DFT results

crystal	symmetry	functional	net moment [μB/atom]
ZnInO(BO3)	C2/m	r2SCAN meta-GGA	0.00
TaCoGe	Pnma	r2SCAN meta-GGA	0.00
PtSi2P2	P21	r2SCAN+rVV10	0.00
CaCoSi2O6	C2/c	r2SCAN+U	0.00
Hf(CN2)2	C2/c	r2SCAN meta-GGA	0.00
SnBO2F	C2	r2SCAN+rVV10	0.00
RbHClF	Pmc21	r2SCAN meta-GGA	0.00
TlSc2Ga3O9	P63cm	r2SCAN meta-GGA	0.00
RbAuH4	I4/mcm	DFT (PBEsol)	0.00
KCu2TaS4	Ama2	r2SCAN+rVV10	0.00
LiNO3	R-3c	r2SCAN meta-GGA	0.00
LiTeF5	C2	r2SCAN meta-GGA	0.00